{"compound": "Sn2SrO3", "space_group": "Pcca", "method": "the study of doping limits (r2SCAN+rVV10, against HSE06's band edges)", "p-type doping limit above the VBM [eV]": 0.43}
{"compound": "V2Ti2AlN3", "space_group": "P63/mmc", "method": "r2SCAN meta-GGA", "shear modulus G [GPa]": 153, "modulus of elasticity in tension [GPa]": 370}
{"compound": "Pd9TiLa2(113) surface", "space_group": "P4/mmm", "method": "r2SCAN meta-GGA", "E_vac − E_F [eV]": 3.85}
{"compound": "Al3Fe4", "space_group": "I4/mmm", "method": "r2SCAN meta-GGA", "elongation of the equilibrium crystal shape": 1, "Wulff shape flatness": 1.29, "Wulff area fraction of the main facet family [%]": 42, "Wulff-averaged surface energy [J m⁻²]": 1.70, "formation energy at a particle size of 5 nm [eV per atom]": -0.013}